| Formula | Symmetry | Case | Method | Result |
|---|---|---|---|---|
| strontium copper oxide (SrCu2O3) | No. 59 | - | DFT-PBEsol | D(E) averaged from about 0.4 eV below to about 0.4 eV above E_F 0.303 states/eV per atom |
| HfTa2AlC4 | P1 | P1 order with 50% unlike pairs | DFT-PBEsol | D(E) averaged from about 0.4 eV below to about 0.4 eV above E_F 0.188 states/eV per atom; E − E(C2/m ordering) -1.614 meV atom⁻¹ |